r²SCAN+D3(BJ) predicts that Ti2Sn3S4Se6 (space group Cm, #8) has an effective mass of electrons of 0.83 mₑ.